MoO2(acac)2 on Mo(321) bearing 7.8 H per square nanometre, 1.67 nm² cell, acac: acetylacetonate / r²SCAN+rVV10//rev-vdW-DF2 (remark: the same calculation in rev-vdW-DF2 missed its lab check on clean surfaces; an adsorbed state may be short-lived) / weakening of adsorption relative to the clean surface (positive if weaker) 0.85 eV
SiCl4 adsorbed on Ni-precovered (15.6 nm⁻²) Si-terminated NiSi2(111), A = 1.15 nm² / rev-vdW-DF2 (remark: this method missed its lab check on clean surfaces; it binds differently on the clean surface) / weakening of adsorption relative to the clean surface (positive if weaker) -0.46 eV
SiH4 adsorbed on Si-terminated MnP-type RhSi(011) (axes b < a < c) precovered with 4.4 CH2CHCH2 per nm², A = 1.58 nm² / rev-vdW-DF2 (remark: this method missed its lab check on clean surfaces; it binds differently on the clean surface) / weakening of adsorption relative to the clean surface (positive if weaker) 0.18 eV
Rh(cyclo[CCHCHCHCH]) adsorbed on Al/Rh-terminated RhAl(110) precovered with 3.0 Cl per nm², A = 1.01 nm² / optB88-vdW//rev-vdW-DF2 (remark: the same calculation in rev-vdW-DF2 missed its lab check on clean surfaces; it binds differently on the clean surface) / weakening of adsorption relative to the clean surface (positive if weaker) -0.30 eV
AlH(CH3)2* on Al/Sc-terminated Al3Sc(111) precovered with 8.6 Br*/nm², A = 1.16 nm² / RPBE//rev-vdW-DF2 (remark: the same calculation in rev-vdW-DF2 missed its lab check on clean surfaces; an adsorbed state may be short-lived; it binds differently on the clean surface) / weakening of adsorption relative to the clean surface (positive if weaker) 1.25 eV
N2O adsorbate on Ru(0001) with a preadsorbed Me-amd density of 3.1 nm⁻², 1.59 nm² cell, Me-amd: N,N'-dimethylacetamidinate / RPBE//rev-vdW-DF2 (remark: the same calculation in rev-vdW-DF2 missed its lab check on clean surfaces; an adsorbed state may be short-lived; the clean surface's cell may differ in width) / weakening of adsorption relative to the clean surface (positive if weaker) 0.65 eV
adsorbed Ni(CO)4 on NiAl(110) (mixed Al/Ni termination, C2H5 precoverage 2.1 nm⁻²), A = 0.94 nm² / r²SCAN+rVV10//rev-vdW-DF2 (remark: the same calculation in rev-vdW-DF2 missed its lab check on clean surfaces; an adsorbed state may be short-lived) / weakening of adsorption relative to the clean surface (positive if weaker) -0.11 eV
Si3H8 adsorbed on the I-precovered Si-terminated C54-TiSi2(111) surface (5.9 I/nm²), A = 1.36 nm² / optB88-vdW//rev-vdW-DF2 (remark: the same calculation in rev-vdW-DF2 missed its lab check on clean surfaces; it may split as it lands; an adsorbed state may be short-lived; the layer has a lower arrangement that the search missed; it binds differently on the clean surface) / weakening of adsorption relative to the clean surface (positive if weaker) 0.05 eV
atomic H adsorbed on Al-terminated θ-CuAl2(001) precovered with 2.2 Me-amd per nm², 1.83 nm² cell, Me-amd: N,N'-dimethylacetamidinate / optB88-vdW//rev-vdW-DF2 (remark: the same calculation in rev-vdW-DF2 missed its lab check on clean surfaces; the layer has a lower arrangement that the search missed; the clean surface's cell may differ in width) / weakening of adsorption relative to the clean surface (positive if weaker) -0.19 eV
Rh(CH2CHCH2)3 adsorbed on Rh(111) precovered with 3.2 CH2CHCH2 per nm², 1.57 nm² cell / rev-vdW-DF2 (remark: this method missed its lab check on clean surfaces; it may split as it lands; it binds differently on the clean surface) / weakening of adsorption relative to the clean surface (positive if weaker) 1.37 eV
atomic I adsorbed on Ir(111) precovered with 1.9 (MeCp) per nm², 1.61 nm² cell / r²SCAN+rVV10//rev-vdW-DF2 (remark: the same calculation in rev-vdW-DF2 missed its lab check on clean surfaces; the clean surface's cell may differ in width) / weakening of adsorption relative to the clean surface (positive if weaker) 0.22 eV
Co(Me-amd)2 adsorbed on Co/Si-terminated CoSi(100) precovered with 14.1 Si per nm², 1.56 nm² cell, Me-amd: N,N'-dimethylacetamidinate / rev-vdW-DF2 (remark: this method missed its lab check on clean surfaces; the surface itself rearranges; the clean surface was searched harder than the layer) / weakening of adsorption relative to the clean surface (positive if weaker) 0.85 eV
Al(CH3)2Cl adsorbed on Al-terminated γ-TiAl(110) precovered with 4.4 N(CH3)2 per nm², A = 1.37 nm² / r²SCAN+rVV10//rev-vdW-DF2 (remark: the same calculation in rev-vdW-DF2 missed its lab check on clean surfaces; the slab's lower magnetic state isn't used; it binds differently on the clean surface) / weakening of adsorption relative to the clean surface (positive if weaker) 0.92 eV
SiH3SiH2SiH2 adsorbate on the Si termination of Mo3Si(110) with an existing CO adlayer (3.0 CO nm⁻²), A = 1.35 nm² / RPBE//rev-vdW-DF2 (remark: the same calculation in rev-vdW-DF2 missed its lab check on clean surfaces; an adsorbate has partly split) / weakening of adsorption relative to the clean surface (positive if weaker) 0.17 eV
WOCl4 adsorbed on Si-terminated tetragonal WSi2(112) precovered with 4.8 CH3 per nm², 1.24 nm² cell / r²SCAN+rVV10//rev-vdW-DF2 (remark: the same calculation in rev-vdW-DF2 missed its lab check on clean surfaces; includes a transfer of charge that depends on the cell, and is probably overstated; an adsorbed state may be short-lived; it binds differently on the clean surface) / weakening of adsorption relative to the clean surface (positive if weaker) 1.69 eV
SiH3Cl adsorbed on Si-terminated CoSi2(111) precovered with 2.7 Me-amd per nm², 1.49 nm² cell, Me-amd: N,N'-dimethylacetamidinate / r²SCAN+rVV10//rev-vdW-DF2 (remark: the same calculation in rev-vdW-DF2 missed its lab check on clean surfaces; the layer has a lower arrangement that the search missed; the clean surface's cell may differ in width) / weakening of adsorption relative to the clean surface (positive if weaker) -0.30 eV
SiH2I adsorbed on Si-terminated IrSi(011) (axes b < a < c) precovered with 2.5 CH2CHCH2 per nm², A = 1.57 nm² / optB88-vdW//rev-vdW-DF2 (remark: the same calculation in rev-vdW-DF2 missed its lab check on clean surfaces; an adsorbed state may be short-lived) / weakening of adsorption relative to the clean surface (positive if weaker) 0.01 eV
MoO2Cl2* on N(CH3)2-precovered Si-terminated t-MoSi2(112) (4.0 N(CH3)2 per nm²), A = 1.24 nm² / rev-vdW-DF2 (remark: this method missed its lab check on clean surfaces; the surface itself rearranges; it may split as it lands; an adsorbed state may be short-lived) / weakening of adsorption relative to the clean surface (positive if weaker) 0.31 eV
SiH3SiHSiH3 adsorbed on Cl-precovered (9.2 nm⁻²) Si-terminated TaSi2(10-12), A = 1.53 nm² / rev-vdW-DF2 (remark: this method missed its lab check on clean surfaces; the surface itself rearranges; the layer rearranges into a higher form than its reference, and a lower one may exist; an adsorbate has partly split; an adsorbed state may be short-lived; the layer has a lower arrangement that the search missed; may include a further rebuilding of the surface; the layer is metastable) / weakening of adsorption relative to the clean surface (positive if weaker) 1.91 eV
EtCp adsorbed on Ni/Si-terminated NiSi(111) precovered with 1.3 (EtCp) per nm², A = 1.54 nm² / RPBE//rev-vdW-DF2 (remark: the same calculation in rev-vdW-DF2 missed its lab check on clean surfaces; the clean surface's cell may differ in width) / weakening of adsorption relative to the clean surface (positive if weaker) 0.14 eV
AlCl3 adsorbed on F-precovered (15.1 nm⁻²) Al-terminated Al3Ta(110), A = 1.4 nm² / RPBE//rev-vdW-DF2 (remark: the same calculation in rev-vdW-DF2 missed its lab check on clean surfaces; the surface itself rearranges; the layer rearranges into a lower form than its reference; it may split as it lands; the search may have missed a lower arrangement of the layer; may include a further rebuilding of the surface; it binds differently on the clean surface) / weakening of adsorption relative to the clean surface (positive if weaker) 0.74 eV
SiH3N(CH3)2 adsorbed on Si-terminated NbSi2(10-12) precovered with 16.3 F per nm², 1.53 nm² cell / RPBE//rev-vdW-DF2 (remark: the same calculation in rev-vdW-DF2 missed its lab check on clean surfaces; the surface itself rearranges; it may split as it lands; an adsorbed state may be short-lived; the layer has a lower arrangement that the search missed; may include a further rebuilding of the surface; it binds differently on the clean surface) / weakening of adsorption relative to the clean surface (positive if weaker) 0.63 eV